Simulation summary

## GeLiNbO5 (Pnma, #62), -1% strain applied along the [100] axis
GGA-PBE results
remark: doubtful
m_e*: 1.80 m_0